Computed values

According to RPA@r2SCAN, Pb₂SnS₃ (Immm) (started as Imm2) (remark: doubtful: it includes the strain energy of another functional's geometry) has a formation energy of -0.63 eV/atom.
At the DFT (PBEsol) level, SnCu₂SbBi₂ (Cm) shows a formation energy of 0.08 eV/atom.
At the DFT (PBEsol) level, IrAlO₄ (I4₁md) shows a formation energy of -1.80 eV/atom.
According to PET-OMat-S (machine-learned potential), IrNi₃Cu₆Al₂ (P3m1) has a formation energy of -0.12 eV/atom.
According to RPA@r2SCAN, Ni₂SSe (P4̄m2) has a formation energy of -0.31 eV/atom.
According to PET-OMat-S (machine-learned potential), NbCo₂Pt (Fm3̄m) has a formation energy of -0.16 eV/atom.
According to DFT-LDA, LiCrSe₂ (P3̄m1) (remark: doubtful: it includes the strain energy of another functional's geometry) has a formation energy of -0.82 eV/atom.
At the r2SCAN meta-GGA level, CdSr₂O₃ (C2/c) shows a formation energy of -2.39 eV/atom.